Q: What does PBEsol give for LaPdGe (I41md)?
A: The E_f is -0.9 eV per atom.

Task: estimate the LDA result for HfZrNiSi3 (Amm2).
Answer: E_f -0.6 eV per atom

Task: estimate the PBEsol result for Cu2MnSiS3Te (Cm) (remark: not the ground state).
Answer: E_f -0.4 eV per atom

Task: estimate the rev-vdW-DF2 result for YZrInGa (F-43m) (remark: doubtful: it includes the strain energy of another functional's geometry).
Answer: E_f -0.4 eV per atom

Task: estimate the r2SCAN result for CsCuTe (P6_3/mmc).
Answer: E_f -0.7 eV per atom

Q: What does MS1 give for Zn2AlNO2 (Cmc2_1)?
A: The E_f is -1.5 eV per atom.

Task: estimate the PBEsol+D3 result for Li2BaSe2 (I4/mmm).
Answer: E_f -1.7 eV per atom

Q: What does LDA give for Pb2Zn3S2Te3 (R3m)?
A: The E_f is -0.3 eV per atom.

Task: estimate the PBEsol result for WMoC2 (P-6).
Answer: E_f 0.1 eV per atom

Q: What does r2SCAN give for CsRb2K3TeS2Se3 (P1)?
A: The E_f is -1.1 eV per atom.

Q: What does PBEsol give for Mg3ZrRh4 (P4/mmm)?
A: The E_f is -0.6 eV per atom.

Q: What does PBEsol give for TaW3 (Immm)?
A: The E_f is -0.1 eV per atom.